{"formula": "Sn₃Ge₈Pb", "sg": "#156", "case": "-0.75% biaxial strain in the (11-20) plane", "xc": "r2SCAN", "ε_zz (z normal to the (112̄0) plane) [%]": 0.368}